First-principles data

r2SCAN+U predicts that the (10-11) face of rhombohedral ErFe3B4O12 [R32] has a ΔE_ads(NH3) at a metal/metalloid cation site of -1.56 eV.
r2SCANh gives monoclinic MoZn8Te7O32 [C2] a theoretical energy band gap of 2.85 eV.